Al2LuYO6 (R3, #146), cell parameters taken from LuBiAl2O6 / HSE06@PBE / calculated minimum direct band gap: 6.740 eV
PbAl2HfO6 (R32) / HSE06 / calculated minimum direct band gap: 4.387 eV